Q: What does ωB97X-D3(BJ) give for the gas-phase protolysis InCp + HI → InI + CpH?
A: The r(In–I) for the bond formed in the first product is 2.70 angstrom, the Mayer bond order between the newly bonded In and I atoms in the first product is 1.00, the In Hirshfeld charge (first product) is 0.30 e, the length of the newly formed H–C bond in the second product is 1.11 angstrom and the MBO(H–C) for the new bond in the second product is 0.92.